Calculated properties

Within MACE-MPA-0 (machine-learned potential), CsZnAs3O6 in R3 is found to have an elastic constant C11 of 5.35 GPa, an elastic constant C12 of 7.91 GPa, an elastic constant C13 of 3.34 GPa, an elastic constant C33 of 73.74 GPa and an elastic constant C44 of 3.90 GPa. Within PBEsol, cubic TiO₂ in Fm-3m (on the lattice of ZrO2) is found to have a mean distance to the nearest neighbour of 2.193 Å and a mean distance from the Ti site to its 8 nearest neighbours of 2.193 Å.